DFT results

BaGe2 in Pnma by r²SCAN+rVV10 => bulk modulus 34 GPa
YFe4Ge2 in Pnnm by DFT-r2SCAN => bulk modulus 118 GPa